- AgCu2Sn2 in C2/m: PET-OMAD-S (machine-learned potential) formation energy from the elements 0.05 eV/atom